r²SCAN gives CsScSTe (space group R3m, no. 160) a hole mass (harmonic mean over directions) of 0.388 m_e.

r²SCAN+D3(BJ) gives Ta2NbSi2 (space group P4/mbm, no. 127) a formation energy of -0.66 eV/atom.

r²SCAN+D3(BJ)-ATM gives VNbMoP3 (space group R3, no. 146) (-0.8% biaxial strain in the (0001) plane) a density of states within about 0.2 eV of the Fermi level of 0.486 states/eV per atom, an energy relative to the unstrained cell of 1.755 meV/atom and a mean in-plane stress, positive in tension of -2.358 GPa.

PBEsol predicts that brookite TiO2 (space group Pbca, no. 61) (+4.5% shear strain between [100] and [001]) has a lowest optical phonon at the zone centre (negative if imaginary) of 111.9 cm⁻¹.